Q: What does HSE12s+SOC give for Tl$_4$InBr$_5$ (I4/m)?
A: The calculated smallest direct gap is 2.324 eV.

Task: estimate the HSEsol result for a (001)-oriented PbBrI surface (Pnma) (10.6 Å thick layer).
Answer: calculated smallest direct gap 3.137 eV

Q: What does sX-LDA give for YAlN$_2$ (Pna2$_1$)?
A: The calculated smallest direct gap is 3.258 eV.

Task: estimate the DFT-LDA result for a (11$\bar{2}$0)-oriented Cd$_2$HgSSe$_2$ surface (P3m1) (4.3 Å thick layer).
Answer: calculated smallest direct gap 1.696 eV

Q: What does HSE give for Cs$_2$ZrCl$_4$Br$_2$ (C2/m)?
A: The calculated smallest direct gap is 4.552 eV.

Q: What does GW (G₀W₀@r²SCAN) give for Ca2NH (R-3m)?
A: The calculated smallest direct gap is 2.999 eV.

Q: What does HSE12 give for a (0001)-oriented Na$_3$ScBr$_6$ surface (P$\bar{3}$1c) (12.9 Å thick layer)?
A: The calculated smallest direct gap is 5.431 eV.

Q: What does GGA-PBEsol give for a (010)-oriented Ag$_2$SnSe$_2$Te surface (Cmc2$_1$) (7.5 Å thick layer)?
A: The calculated smallest direct gap is 0.589 eV.

Task: estimate the DFT-LDA result for Zn$_3$Se$_2$Te (Cc).
Answer: calculated smallest direct gap 0.886 eV

Task: estimate the r²SCAN result for a sheet of Si$_2$Se (Cmcm) (2 monolayers).
Answer: calculated smallest direct gap 0.164 eV

Task: estimate the r²SCAN+rVV10 result for a (110)-oriented lanthanum dititanate surface (C2/m) (5.8 Å thick layer).
Answer: calculated smallest direct gap 4.181 eV
Experimentally, bulk La2Ti2O7 (monoclinic perovskite, P21) has a band gap of 3.8 eV.

Task: estimate the HSE result for a (11$\bar{2}$0)-oriented Zn$_5$S$_2$SeTe$_2$ surface (R3m) (8.1 Å thick layer).
Answer: calculated smallest direct gap 2.822 eV

Task: estimate the HISS+SOC result for cesium diiodobromide (Pnma).
Answer: calculated smallest direct gap 3.179 eV

Task: estimate the vdW-DF2 result for a (100)-oriented SrAu$_2$SnS$_4$ surface (I222) (9.7 Å thick layer).
Answer: calculated smallest direct gap 1.420 eV

Task: estimate the PBE0@PBE result for SbInSeTe$_2$ (R3m).
Answer: calculated smallest direct gap 0.959 eV

Task: estimate the HSE03+SOC result for a (110)-oriented In$_2$SnS surface (I$\bar{4}$2d) (8.8 Å thick layer).
Answer: calculated smallest direct gap 1.036 eV

Q: What does r²SCAN give for SnPt$_3$S$_8$ (P2/m)?
A: The calculated smallest direct gap is 1.551 eV.

Q: What does r²SCAN give for a (010)-oriented Ca$_2$N$_2$S surface (C2/c) (3.9 Å thick layer)?
A: The calculated smallest direct gap is 0.220 eV.

Q: What does vdW-DF-C09 give for AlSCl (P3m1)?
A: The calculated smallest direct gap is 3.782 eV.

Task: estimate the HSEsol result for the (100) surface of Cs2CuAuCl2Br4 (I4/mmm) (3.7 Å film).
Answer: calculated smallest direct gap 1.532 eV

Task: estimate the HSE12 result for a (001) film of CsLiPbSe$_2$ (film thickness ~10 Å, plane indexed on the ordered lattice).
Answer: calculated smallest direct gap 2.528 eV

Q: What does MS-PBEl give for BeHgS$_2$ (R3m)?
A: The calculated smallest direct gap is 1.207 eV.

Task: estimate the HSE result for a (010) film of Ga$_3$Al$_2$NP$_4$ (about 8 Å thick, orientation given in the ordered crystal's axes, with antimony in place of the outermost phosphorus).
Answer: calculated smallest direct gap 1.706 eV

Q: What does TPSS give for a sheet of TeSe$_2$ (R$\bar{3}$m) (1L)?
A: The calculated smallest direct gap is 1.160 eV.